First-principles data

Calculations on a C atom (bonded to 3 H and C; one of 2 alike) of intact adsorbed ZnEt2 on bare NiSi (010) substrate (Pnma axes, b < a, c) (adsorption density 0.44 nm⁻²) with r2SCAN+rVV10 (remark: the thin slab distorts; the surface is metastable, as it has a lower form; at best metastable, as a reacted form is lower) yield a shortest bond length C-H of 1.09 Å, a longest bond length C-H of 1.10 Å, a bond length C-C of 1.52 Å and a height above the adsorbate-free surface's top heavy atom of 2.8 Å. Calculations on P incorporated on the Ge sublattice in alpha-quartz germanium(IV) oxide (q = +1, point group C2) with HSE06 at r2SCAN's lattice yield a mean distance from P to 4 O neighbours (for the defect's P) of 1.537 Å. Calculations on Au incorporated on the Zr sublattice in monoclinic zirconium(IV) oxide (charge +2, spin 1/2, about C1 symmetry, nucleus: O with 3 Zr at 2.07 to 2.13 Å, 2.66 Å from the atom with the most spin) with r2SCAN on HSE06 geometries (remark: the sign means little, as η is near 1) yield a quadrupole coupling eQVzz/h of ¹⁷O of -0.93 MHz. Calculations on interstitial P in rhombohedral perovskite lanthanum aluminium oxide with DD-RSH-CAM (remark: a lower state may be missing; r2SCAN misplaces the host's 4f levels; the host's gap may be too wide; this method missed its lab check) yield a transition level above valence band (+3/+1) of 3.93 eV, a transition level below conduction band (+3/+1) of 2.48 eV, a transition level above valence band (+1/-1) of 4.45 eV and a transition level below conduction band (+1/-1) of 1.97 eV. With DD-PBE0 on HSE06 geometries, we obtain for Ca incorporated on the Al sublattice neighboring S incorporated on the N sublattice in wurtzite aluminium nitride (charge +1, spin 1/2, about Cs symmetry, nucleus: Ca with 4 N at 2.16 to 2.47 Å and 1 S at 2.47 Å, part of the defect, 2.18 Å from the atom with the most spin) a quadrupole coupling eQVzz/h of ⁴³Ca of 3.54 MHz and a net spin on the atom (in its Voronoi cell) of 0.046 electrons. With RPBE, we obtain for Zn_6 on Ru(0001) with 1 ML of H in fcc hollows (best structure from the search, no reaction with the substrate) (remark: the same calculation in r2SCAN+rVV10 missed its lab check; a larger cell may hold a lower, longer shape; rests on an intact structure that is metastable against reacting with the surface) an energy per atom relative to the bulk metal of 0.41 eV, a binding energy per atom against free atoms (positive if bound) of 0.33 eV, an energy to split into adsorbed clusters of 4 and 2 atoms of 0.48 eV and an energy to split into adsorbed clusters of 3 and 3 atoms of 0.36 eV. Calculations on the reaction [TaO(OH)4(H2O)]⁻(aq) + C4H6O5(aq) ⇌ [Ta(C4H3O5)(OH)3]⁻(aq) + 3 H2O (ligand, in any protonation state: L-malate) with ωB97M-V/SMD//B3LYP-D4 with 12 explicit outer waters plus a DLPNO-CCSD(T) correction found without them (remark: not checked against measurements, and ωB97M-V/SMD's mean absolute error on binding constants is 2.5 log units) yield a log10 of the equilibrium constant at 25 °C of 9.7. Calculations on Zr incorporated on the Zn sublattice in ordered ZnSe0.25S0.75 in P-43m (ordered alloy) with DD-RSH-CAM (remark: a charge may not be stable) yield a lowest stable charge of -1 e. Calculations on an added O atom (bonded to 2 Si at 1.61 to 1.65 Å with an angle of 137°; 0.8 Å into the Si from the Si/SiO2 interface at the channel's upper face) at interstitial O (charge 0; 0.8 Å into the Si from the Si/SiO2 interface at the channel's upper face) in a stack of HfO2/SiO2/Si(001) with r2SCAN ΔSCF on HSE06 geometries (remark: atoms' shifts narrowly missed their lab check; one small model of the interface; includes this model's interface dipole) yield a core-level O 1s binding-energy shift (relative to the mean line inside the amorphous SiO2 on the channel's upper face without the defect) of -1.10 eV. With r2SCAN, we obtain for an H atom (neighbours Zn at 1.63 Å (which has 3 O), Zn at 1.64 Å (3 O); nearest O at 2.41 and 2.53 Å) at interstitial H (charge -1; as H on metal; nearest metals Zn at 1.6 Å, Zn at 1.6 Å, Zn at 2.6 Å, Zn at 2.7 Å and Zn at 2.9 Å) in amorphous In-Zn mixed oxide with a molar In-to-Zn ratio of 1:5 (remark: such values missed their lab check, which had only other elements; a learned potential made the glass; the structure isn't a minimum in HSE06; usually not the lowest form at this charge; includes a lasting rearrangement of the glass) a quadrupole coupling C_Q of ²H of 0.061 MHz and a field-gradient asymmetry η of 0.62. With r2SCAN molecular dynamics, we obtain for the recoil ejection of Ti from the surface of initially bare TiN(100), with N replaced by O at 11.2 per nm² (5.955 eV Ti recoil perpendicular to and away from the surface, site 0.88 Å below the outermost atom, 5 Ti–O surface bonds, cell area 0.71 nm², 0 K, one run) a gain in potential energy (at 117.3 fs) of 4.78 eV, a gain in potential energy (at 153.79 fs) of 4.98 eV and a gain in potential energy (at 198.7 fs) of 5.03 eV. With r2SCAN, we obtain for tungsten monocarbide (WC) in P-6m2 (WC prototype, isotropic in-plane tensile strain in (11-20), out-of-plane dimension relaxed) a distance between the W-C neighbours that the load stretches most (at 10% biaxial strain) of 2.449 Å. Calculations on Ni diffusing by the vacancy mechanism in aluminium (Al) in Fm-3m (on the Al sublattice, in a pair with one Al vacancy) with PBEsol on r2SCAN geometries (remark: not checked against measurements) yield a migration barrier (in all three dimensions) of 0.88 eV, a top of the highest hop in which the guest moves (above the lowest guest-vacancy pair) of 0.88 eV and a solute-vacancy binding energy (positive if they attract) of -0.05 eV. Calculations on an O atom (bonded to 1 In, 1 Ga and 1 Zn at 1.85 to 2.07 Å) in non-crystalline In–Ga–Zn oxide with [In]:[Ga]:[Zn] = 5:1:3 (defect-free quenched configuration #6) with HSE06 on r2SCAN geometries (remark: such values missed their lab check; a learned potential made the glass) yield a quadrupole coupling C_Q of ¹⁷O of 4.30 MHz. With transition-state theory with Eckart tunneling on CCSD(T)//ωB97X-D3(BJ), we obtain for the homogeneous gas-phase protolytic reaction between SiH2ClOCH3 and CH3OH producing SiH2(OCH3)2 and HCl (remark: the same calculation in ωB97M-V missed its lab check on rates; part of the path wasn't followed, so the barrier may be higher) a log10 of the rate constant in cm³ molecule⁻¹ s⁻¹ (100 °C, high-pressure limit) of -22.3, a log10 of the rate constant in cm³ molecule⁻¹ s⁻¹ (200 °C, high-pressure limit) of -20.8, a log10 of the rate constant in cm³ molecule⁻¹ s⁻¹ (300 °C, high-pressure limit) of -19.7 and a log10 of the rate constant in cm³ molecule⁻¹ s⁻¹ (400 °C, high-pressure limit) of -19.0. Calculations on a bilayer of GaSe-type GaInS2 (S-Ga-In-S from the bottom) on HfSe2 midway between AbC AccA and AbC BaaB stacking (bottom-up stacking notation, uppercase anions, strained into a commensurate 1×1 cell) with rev-vdW-DF2 (remark: not checked against measurements; sensitive to the choice of valence shells) yield an energy relative to AbC AccA stacking of 19.36 meV per unit cell and an interlayer spacing between the facing atomic planes of 3.203 Å.